DFT results

orthorhombic CaPdAl4 in Cmcm / r2SCAN meta-GGA / DOS near E_F (about ±0.4 eV) 0.303 states/eV per atom